DFT results

With GGA-PBEsol, we obtain for Au3 In1 Mg4 (space group R-3m, no. 166) a formation energy of -0.47 eV per atom.
With SevenNet-l3i5 (machine-learned potential), we obtain for Zr4Pd4Cu4Ga2AlIn (space group I-42m) a formation energy of -0.54 eV per atom.